Simulation summary

SevenNet-l3i5 (machine-learned potential) predicts that Sn2Pt3NiLa4 [Cm, no. 8] ((010) in-plane biaxial strain of +1%) (remark: doubtful: it relaxed to a cell whose proportions differ from the given one's by over 8%) has an atomic volume of 24.9 Å³/atom.
r2SCAN-L predicts that TiY2N3 [Cmmm, no. 65] has an atomic volume of 13.0 Å³/atom.